AlN(10-10) (clean surface), C atom (bonded to 2 H, N and C; C-N 1.51 Å, C-C 1.52 Å) of intact adsorbed Hf(NEtMe)4, θ = 0.59 nm⁻² by r2SCAN+rVV10 (remark: partly dissociated, with a bond stretched by over 18%; at best metastable, as a reacted form is lower) → shortest bond length C-H 1.09 Å, longest bond length C-H 1.10 Å, height above the adsorbate-free surface's top heavy atom 2.8 Å
nitrogen on the oxygen site near the SiO2/Si3N4 interface, z = 1.4 Å into a-SiO2 (z = 0 at interface 2), bonding neighbors: 2 Si by HISS (remark: one site in one model; the same calculation in HSE06 missed its lab check) → effective correlation energy U (charge 0) 1.27 eV
a-InGaZnO (In:Ga:Zn = 3:2:1), In atom (bonded to 6 O; 3.81 Å from the defect) at an O vacancy holding two H (charge 0; as two H on metals; the missing O was bonded to 2 In, 1 Ga and 1 Zn; nearest metals Zn at 1.7 Å, Ga at 2.0 Å, In at 2.8 Å, In at 2.8 Å and In at 3.2 Å) by r2SCAN (remark: not checked against measurements; a learned potential made the glass; includes a lasting rearrangement of the glass; with the core hole its sign may differ) → initial-state In 1s binding-energy shift (relative to its element's mean in the defect-free film) -0.18 eV, initial-state In 1s binding-energy shift (relative to the same atom without the defect) -0.14 eV
the reaction Ru(acac)2(CO)2* → Ru(acac)(CO)2* + acac* on Al-terminated RuAl(100) precovered with 1.9 acac per nm², 1.61 nm² cell, acac: acetylacetonate by RPBE//rev-vdW-DF2 (remark: the barrier may be far too high, as the path may not begin at the reactant's lowest pose; the clean surface was searched harder than the layer; it binds differently on the clean surface) → energy of the transition state less that on the clean surface, both relative to the gas 2.11 eV
TaSi2 [P6222], free-standing 1.07 nm diameter [2-1-10] nanowire, 30 atoms per repeat, as Ta10Si20 by r2SCAN (remark: partly reconstructed from the ideal cut; magnetic here, unlike the bulk, perhaps spuriously) → mean change in bond length on relaxing from the ideal cut -1.2 %, largest distance between nuclei across the wire 10.6 Å
thermal ALD of Ni on Ni(111) from Ni(tmeda)Cl2, then O3, then H2, doses: 10 Pa for 2 s then 100 Pa for 10 s then 100 Pa for 10 s, with 5 s purges, tmeda: tetramethylethylenediamine by a mean-field microkinetic model on optB88-vdW//rev-vdW-DF2 (worse than guessing on published processes) (remark: this model missed its lab check; the model has no sink for the precursor's carbon, so any that stays limits growth; no sign that the precursor is stable) → highest temperature of the ALD window (scanned from 50 to 400 °C) 400 °C
the reaction AlH(CH3)2* → Al(CH3)2* + H* on Al/Ni-terminated NiAl(110) precovered with 22.4 Ni per nm², 0.94 nm² cell by rev-vdW-DF2 (remark: this method puts whole depositions too far uphill; the surface itself rearranges; the program warned about an electronic state; the layer rearranges into a higher form than its reference, and a lower one may exist; an adsorbed state may be short-lived; it may split as it lands) → reaction energy (each species adsorbed separately) -0.26 eV
a-InGaZnO (In:Ga:Zn = 1:3:2), O atom (bonded to 1 In, 1 Ga and 1 Zn at 1.86 to 2.08 Å), pristine structure from quench run 6 by HSE06 on r2SCAN geometries (remark: such values missed their lab check; a learned potential made the glass) → quadrupole coupling C_Q of ¹⁷O 6.83 MHz
clean p(2×2)-reconstructed Si0.5Ge0.5(100) surface with asymmetric dimers, surface Si atom (bonded to 2 Si and Ge, and to O of the adsorbate; 0.7 Å below the adsorbate-free surface's top heavy atom) beside intact adsorbed H2O2, θ = 0.82 nm⁻² by PBEsol ΔSCF on r2SCAN+rVV10 geometries (remark: one random arrangement of the alloy; at best metastable, as a reacted form is lower) → core-level Si 2p3/2 binding energy (from the vacuum level of the adsorbate-free surface, calibrated to one measured line) 105.02 eV, core-level Si 2p3/2 binding-energy shift (relative to the substrate's own line) 0.73 eV
HfZrO4 [Pc], Ga on Hf's site next to Y on Hf's site, polar orthorhombic phase, Hf and Zr in alternate (001) planes, charge -1, spin 1/2, about C1 symmetry, nucleus: Hf with 7 O at 2.05 to 2.24 Å, 3.64 Å from the atom with the most spin by DD-PBE0 on HSE06 geometries (remark: a lower, rearranged state exists; the isotropic part lacks core polarization) → isotropic ¹⁷⁷Hf hyperfine coupling a -8.78 MHz, axial ¹⁷⁷Hf hyperfine coupling b (A∥ = a + 2b) 0.30 MHz
InGaAs2, lattice As atom given an initial recoil energy, zinc blende, CuAu-type order, NN shell 2 Ga + 2 In, N = 144 atoms, 0 K, recoil direction d = [-1, 0.89, 0.53] at 12° to the nearest bond, impact parameter 0.5 Å w.r.t. the Ga atom 2.4 Å ahead by r2SCAN molecular dynamics (remark: not checked against measurements; from the kinematics of one head-on collision with a free atom) → minimum H ion energy to give the threshold recoil (for any lasting damage) 198 eV, minimum He ion energy to give the threshold recoil (for any lasting damage) 54.0 eV, minimum B ion energy to give the threshold recoil (for any lasting damage) 23.6 eV, minimum F ion energy to give the threshold recoil (for any lasting damage) 16.1 eV, minimum Ar ion energy to give the threshold recoil (for any lasting damage) 11.5 eV, minimum As ion energy to give the threshold recoil (for any lasting damage) 10.4 eV
Ge(111), with one H on each top Ge atom, etch step (*Ge)GeHCl2 + H(g) → *Ge• + GeH2Cl2(g) (H• breaking the last Ge-Ge back bond), 1.25 nm² cell by r2SCAN+rVV10 (remark: not checked against measurements; its electronic state is in doubt) → reaction energy (from the separated reactants to the separated products) -0.78 eV
SiO2(101) surface (α-cristobalite) bearing 4.9 OH/nm² as single silanols, reaction O-V(NEtMe)3* → O-V(NEtMe)(NMeCHMe)* + HNEtMe (hydrogen transfer between ligands; following O-H* + V(NEtMe)4 → O-V(NEtMe)3* + HNEtMe; the grafted V is bonded to one O of the surface), surface cell area 1.63 nm² by transition-state theory on ωB97M-V//r2SCAN+rVV10 (remark: not checked against measurements) → log10 of the rate constant of crossing the barrier in s⁻¹ (100 °C) -10.0, log10 of the rate constant of crossing the barrier in s⁻¹ (200 °C) -5.3, log10 of the rate constant of crossing the barrier in s⁻¹ (300 °C) -2.1, log10 of the rate constant of crossing the barrier in s⁻¹ (400 °C) 0.1
bare HfO2(-111) in the monoclinic phase, reaction AlMe2* → AlMe* + Me* (further dissociation; following AlMe3 → AlMe2* + Me*; the grafted Al is bonded to two O of the surface), 1.31 nm² surface cell by RPBE//r2SCAN+rVV10 (remark: not checked against measurements) → activation barrier 1.05 eV, reverse barrier 0.02 eV
indium zinc oxide (amorphous, 2 In per 1 Zn), O atom (bonded to 1 In and 3 Zn at 1.95 to 2.18 Å), pristine structure from quench run 4 by r2SCAN (remark: such values missed their lab check; a learned potential made the glass) → quadrupole coupling C_Q of ¹⁷O 2.96 MHz, field-gradient asymmetry η 0.84
CoSi2 [Fm-3m, #225], substitutional Cr impurity at the Si site (Cr_{Si}) by optB86b-vdW on r2SCAN geometries (remark: not checked against measurements) → solution energy (against bulk Cr and bulk Si) 0.63 eV
amorphous Ga2O3, O atom (of a hydroxyl; neighbours Ga at 1.88 Å (which has 4 O), Ga at 1.96 Å (5 O); H at 0.982 Å; 0.98 Å from the defect) at interstitial H (charge +1; as a hydroxyl; nearest metals Ga at 2.5 Å, Ga at 2.5 Å, Ga at 2.7 Å, Ga at 2.9 Å and Ga at 3.1 Å) by LAK with a full core hole on r2SCAN geometries (remark: such values missed their lab check; a learned potential made the glass) → shift of the onset of the O K-edge absorption (relative to the same atom without the defect) 1.78 eV, shift of the centroid of the O K-edge absorption (relative to the same atom without the defect) 0.99 eV
indium gallium oxide (amorphous, 1 In per 5 Ga), O atom (bonded to 3 Ga; 3.27 Å from the defect) at interstitial H (charge +1; as a hydroxyl; nearest metals Ga at 2.3 Å, Ga at 2.5 Å, Ga at 2.5 Å, Ga at 2.7 Å and Ga at 3.2 Å) by LAK on r2SCAN geometries (remark: such values missed their lab check; a learned potential made the glass) → quadrupole coupling C_Q of ¹⁷O 2.92 MHz
Mo3Al [Pm-3n, #223], interstitial He (He_{i}), additional low-energy He_i geometry, neighbors Mo ×3 and Al ×1, nearest perfect-crystal Al site 1.68 Å away by r2SCAN → vibrational energy ħω of He in the fixed host (lowest of three modes) 52 meV, vibrational energy ħω of He in the fixed host (middle of three modes) 63 meV, vibrational energy ħω of He in the fixed host (highest of three modes) 76 meV
Sr-Hf co-doped wurtzite AlN with 12.5% Sr and 12.5% Hf on the cation sites, σ = 0, single SQS configuration, Al36Sr6Hf6N48 by LDA (remark: the same calculation in r2SCAN+rVV10 missed its lab check) → optical permittivity perpendicular to c 5.37, optical permittivity along c 5.55
amorphous Ga-Zn oxide (Ga:Zn = 1:2), O atom (bonded to 4 Zn; 3.35 Å from the defect) at interstitial H (charge +1; as a hydroxyl; nearest metals Zn at 2.3 Å, Zn at 2.5 Å, Ga at 2.6 Å, Zn at 2.8 Å and Ga at 2.9 Å) by r2SCAN (remark: such values missed their lab check; a learned potential made the glass; includes a lasting rearrangement of the glass) → quadrupole coupling C_Q of ¹⁷O 2.40 MHz, field-gradient asymmetry η 0.58
intermediate in the aqueous cleavage of the Si-Ge bond of SiH(OH)2-GeH3 (a cluster model of SiGe) by acid hydrolysis with H3O⁺, 3 further explicit waters, etchant at 1 mol/L, direct path with no adduct; at this point: with the bond broken and a new group on the center by ωB97M-V/SMD//B3LYP-D4 → intrinsic atomic orbital charge on the central Si 1.70 e, intrinsic atomic orbital charge on the leaving Ge -0.30 e
gas-phase proton-transfer reaction In(CH3)2(NH2) + NH3 → In(CH3)(NH2)2 + CH4 by transition-state theory with Eckart tunneling on ωB97M-V//ωB97X-D3(BJ) (remark: this method missed its lab check on rates) → log10 of the reaction probability per collision (100 °C, high-pressure limit) -16.8, log10 of the reaction probability per collision (200 °C, high-pressure limit) -14.4, log10 of the reaction probability per collision (300 °C, high-pressure limit) -12.7, log10 of the reaction probability per collision (400 °C, high-pressure limit) -11.4
monoclinic ZrO2 [P21/c], Cr on Zr's site, charge +1, spin 1/2, about C1 symmetry, nucleus: Zr with 7 O at 2.06 to 2.31 Å, 3.33 Å from the atom with the most spin by HSE06 (remark: hardly checked against measurements for such a metal; the isotropic part lacks core polarization) → axial ⁹¹Zr hyperfine coupling b (A∥ = a + 2b) -1.03 MHz
ZB GaAs, defect pair of interstitial H and a substitutional Se impurity at the As site (H_{i}–Se_{As}), trigonal C_3v center, charge q = 0 by r2SCAN → bond length H-Ga (at the defect, 64-site cell, one k-point) 1.610 Å, net spin moment 0 μB
a single Bi adatom on Re(0001) by RPBE (remark: the same calculation in r2SCAN+rVV10 missed its lab check on metal adatoms) → adsorption energy from the free atom (negative if bound) -3.189 eV
a-InGaZnO (In:Ga:Zn = 1:4:1), O atom (bonded to 3 Ga; 2.66 Å from the defect) at an O vacancy (charge 0; the missing O was bonded to 3 Ga; nearest metals Ga at 1.4 Å, Ga at 1.7 Å, Ga at 2.0 Å, Ga at 3.3 Å and Ga at 3.7 Å) by r2SCAN (remark: such values missed their lab check; a learned potential made the glass; includes a lasting rearrangement of the glass) → quadrupole coupling C_Q of ¹⁷O 6.31 MHz, field-gradient asymmetry η 0.58
clean AlAs(001) in its c(4×4)-β reconstruction, reaction AsH3(g) → AsH2* + H* (dissociative adsorption) at the two atoms of one dimer (bare As and bare As), dimer at the middle position of its block, surface cell of 1.28 nm² by HSE06-D3(BJ)//r2SCAN+rVV10 (remark: its k-points omit Γ, so the gap may be too wide) → computed gap of the thin slab with its surface states (before the step) 1.63 eV, highest occupied level of the slab (before the step, relative to vacuum) -5.55 eV, lowest unoccupied level of the slab (before the step, relative to vacuum) -3.92 eV, computed gap of the thin slab with its surface states (at the transition state) 1.30 eV
WBr5/AlH3(N(CH3)3) thermal ALD process for W on W(110), doses: 10 Pa for 2 s then 100 Pa for 10 s, with 5 s purges by a mean-field microkinetic model on optB88-vdW//rev-vdW-DF2 (worse than guessing on published processes) (remark: this model missed its lab check; saturation is unsure, as dense layers rebuild the surface; the cycles deposit an excess of the co-reactant's metal, off the film's composition, with solid C favoured; the co-reactant alone keeps depositing its own metal) → net W growth per cycle (300 °C) 19 atoms/nm², net W growth per cycle (400 °C) 19 atoms/nm²
vacuum-separated HfO2 (101) slab containing 6 cation planes and constructed from the tetragonal structure (space group P42/nmc), indexed on a 3.6 × 3.6 × 5.2 Å cell, with 2 H2O taken up on each face, doped with 2 La for Hf and 1 O vacancy per 45 Å² cell, dopants in the second cation layer at the face with the lower vacuum level before doping by LDA on r2SCAN+rVV10 geometries (remark: the same calculation in r2SCAN+rVV10 missed its lab check; the doped film is only metastable with the dopants in the middle) → segregation energy from the film's middle (negative if favorable) 0.160 eV per La
gaseous GaMe2(dmp), name: (3-dimethylaminopropyl)dimethylgallium by binary-encounter-Bethe (BEB) theory on G0W0 levels//ωB97X-D3(BJ) (remark: not checked against measurements) → total electron-impact ionization cross section at 70 eV 26.9 Å², total electron-impact ionization cross section at 100 eV 26.1 Å², total electron-impact ionization cross section at 200 eV 20.8 Å², total electron-impact ionization cross section at 500 eV 12.4 Å², total electron-impact ionization cross section at 1000 eV 7.64 Å²
H loss from cyclic C(CH)CCHCHCH* to cyclic C(CH)CCCHCH* and adsorbed H on Al-terminated Ni2Al3(10-11) by harmonic transition-state theory on optB88-vdW//rev-vdW-DF2 (remark: the same calculation in rev-vdW-DF2 missed its lab check on barriers) → log10 of the forward rate constant in s⁻¹ (200 °C) 1.0, log10 of the forward rate constant in s⁻¹ (300 °C) 3.1, log10 of the forward rate constant in s⁻¹ (400 °C) 4.6, log10 of the backward rate constant in s⁻¹ (300 °C, per site at unit coverages) 2.1